ωB97X-D3(BJ) gives the gas-phase reaction Si(CH3)3(OCH3) + HOSiH2OSiH2OH → Si(CH3)3(OSiH2OSiH2OH) + CH3OH (second reactant: a molecular model of a pair of neighbouring silanols; surface modeled: silica) a length of the newly formed Si–O bond in the first product of 1.66 Å, a MBO(Si–O) for the new bond in the first product of 1.02, a Hirshfeld charge of the reaction-site Si atom in the first product of 0.45 e, a newly formed H–O bond distance in product 2 of 0.96 Å and a Mayer bond order (MBO) of the newly formed H–O bond in the second product of 0.98.

r²SCAN+rVV10 predicts that wurtzite Al0.67Sc0.33N doped with 12.5% Y on the cation sites (fully relaxed, single Al26Sc16Y6N48 SQS, single domain) (remark: not checked against measurements) has a piezoelectric constant e33 of 2.82 C m⁻², a piezoelectric constant e31 of -0.80 C m⁻², a piezoelectric constant e15 of -0.24 C m⁻² and a piezoelectric stress constant e31,f of a clamped thin film of -2.82 C m⁻².

PBE0-D3(BJ)//ωB97X-D3(BJ) predicts that the gas-phase dissociative ionization e⁻ + SnH2Me2 → SnHMe2 + H⁺ + 2 e⁻ (remark: not checked against measurements) has a reaction threshold energy from thermochemistry at 0 K of 16.76 eV.

PBEsol on r²SCAN geometries predicts that Pd on Al's site at the antiphase boundary on (112) in NiAl [Pm-3m] (with a shift of 1/2[11-1]) (remark: not checked against measurements) has a segregation energy at the site closest to the fault plane (negative = bound) of -0.665 eV.

r²SCAN+rVV10//rev-vdW-DF2 predicts that an adlayer of OH on Co/Si-terminated CoSi(100) (1.17 nm² cell) (remark: not checked against measurements; the surface itself rearranges; the energy of spin polarization is rev-vdW-DF2's; the slab's lower magnetic state isn't used) has an average formation energy per adsorbate with respect to H2O and H2 gases, 6.8 adsorbates/nm² of -0.81 eV.

r²SCAN ΔSCF on r²SCAN+rVV10 geometries predicts that a C atom (in C4H10AlO; bonded to H, O and 2 C) of reacted AlMe2(OiPr) (split into C4H10AlO (on O) and CH3 (on Si)) on a-SiO2 (4.1 OH/nm²) (adsorbate coverage of 0.69 per nm²) (remark: its lab check passed, but had no case like this; one small patch, and a learned potential made the glass; the surface is metastable, as it has a lower form; other products may be lower) has a C 1s core ionization energy (relative to the vacuum level of the surface with no adsorbate, calibrated using one experimental peak) of 292.14 eV.

r²SCAN + Boltzmann transport gives Si-terminated MnP-type RhSi(100) with a flat, clean surface (cut with its top layer 1.01 Å above the next (Rh) layer, primitive surface cell) (remark: this method missed its lab check on pure metals) a non-specularity 1 − p of electron scattering (0 if specular) of 0.229, a dρ/d(1/t) per surface in the thick-film limit, averaged over transport directions of 5.57 μΩ cm nm, a Δρ·d per surface, thick-film limit, I ∥ [010] of 2.11 μΩ cm nm, a Δρ·d per surface, thick-film limit, I ∥ [001] of 9.03 μΩ cm nm, a degree of diffuse electron scattering 1 - p without relaxation (0 when purely specular) of 0.154 and an excess resistivity × film thickness per surface, thick-film limit, assuming completely diffuse surface scattering of 24.26 μΩ cm nm.

TASK on r²SCAN geometries gives germanium-doped 3C-SiC (F-43m) with [Ge_C] = 4.5×10²⁰ cm⁻³ (0.926% of that sublattice) (neutral dopants in a periodic supercell, undoped r2SCAN lattice parameters, without SOC) (remark: not checked against measurements) a conduction-band velocity normalised to the undoped value, after correction for supercell folding, at the energy to which one electron per dopant would fill the band of 1, a spectral weight of the unfolded conduction band at the hypothetical E_F for n = N_dopant of 96 %, a fraction of conduction-band weight on germanium at the level one electron per dopant would fill to of 1.0 % and a host CB weight on the substitution site before doping (at E_F for one electron per dopant) of 0.3 %.

HSE06 gives oxygen vacancy (V_O) close to the interface between amorphous Al2O3 and amorphous SiO2 (d = 0.6 Å from interface 1 into a-Al2O3, first shell 1 Al / 1 Si) (remark: one site in one model; a metastable level; this method missed its lab check) a trap energy E_T − E_V for the +1/0 transition, with respect to the a-Al2O3 valence band of 2.03 eV, a thermodynamic transition level (+1/0), energy below the conduction band minimum of amorphous Al2O3 of 3.41 eV, a trap energy E_T − E_V for the +1/0 transition, with respect to the a-SiO2 valence band of 2.55 eV and a thermodynamic transition level (+1/0), energy below the conduction band minimum of amorphous SiO2 of 4.92 eV.

scalar-relativistic MP2 predicts that the Al + Tc system (two neutral atoms in free space) (most stable electronic state found, E = 0 for the dissociated atoms) (remark: not checked against measurements) has a pair potential V(r) at r = 0.6 Å of 606.0 eV, a pair potential V(r) at r = 0.7 Å of 370.8 eV, a pair potential V(r) at r = 0.8 Å of 237.3 eV, a pair potential V(r) at r = 0.9 Å of 152.7 eV, a pair potential V(r) at r = 1 Å of 97.64 eV and a pair potential V(r) at r = 1.1 Å of 62.06 eV.

r²SCAN+rVV10 gives WSe2 (4 layers, stacked AbA BcB AbA BaB) (registry given bottom first, anions in caps) an interlayer distance between the facing atomic planes of layers 1 and 2 from the bottom of 3.277 Å, an interlayer distance between the facing atomic planes of layers 2 and 3 from the bottom of 3.272 Å and an interlayer distance between the facing atomic planes of layers 3 and 4 from the bottom of 3.264 Å.

HSE06 on r²SCAN+rVV10 geometries gives wurtzite GaN doped with 4.17% In on the cation sites (cell relaxed to zero stress, single Ga46In2N48 SQS, lowest-energy polarization inversion path found with no imposed uniformity, 48 f.u.) a calculated band-gap energy (at the transition state) of 2.94 eV.

r²SCAN+rVV10 gives a surface Hf atom (bonded to 6 O, and to O of the adsorbate; 1.8 Å below the adsorbate-free surface's top heavy atom) beside intact adsorbed CO2 on hydroxylated monoclinic HfO2(-111), with 2.3 terminal OH and 2.3 bridging OH per nm² (coverage 0.76 per nm²) (remark: at best metastable, as a reacted form is lower) a Hf-O bond length (min) of 2.03 Å, a longest Hf–O bond of 2.29 Å and a Hf(surface)-O(adsorbate) bond distance of 2.35 Å.

PBEsol ΔSCF on r²SCAN+rVV10 geometries gives a Cl atom (bonded to 3 Co of the surface; one of 3 alike) of reacted Si2Cl6 (split into Cl3Si2 (on Co) and 3 × Cl (on Co)) on bare Co(0001) (coverage 1.19 per nm²) (remark: its lab check passed, but had no case like this; other products may be lower) a Cl 2p3/2 binding energy (referenced to the Fermi level, calibrated to one measured line) of 198.58 eV.

r²SCAN-D4//ωB97X-D3(BJ) gives the splitting of a free AlCl2(PH3) molecule into neutral AlCl(PH3) and Cl fragments (remark: not checked against measurements) a bond dissociation energy (BDE) at 0 K of 3.79 eV.

HSE06-D3(BJ)//r²SCAN+rVV10 predicts that the reaction Ru(tmm)(CO)3 → Ru(tmm)(CO)2* + CO (Ru(tmm)(CO)3 = tricarbonyl(trimethylenemethane)ruthenium) at a full inhibitor layer of (dimethylamino)trimethylsilane (bound by SiMe3(NMe2) + H* → SiC3H9* + C2H7N; 2.7 per nm²), less one molecule per cell, on amorphous MoO3 with 4.1 OH/nm² (model of the native oxide on Mo) (supercell area of 1.46 nm²) (remark: not checked against measurements; a structure isn't fully relaxed; from a constrained structure, not a true saddle; one patch of a glass that a learned potential made) has an activation energy from the adsorbed state of 2.10 eV.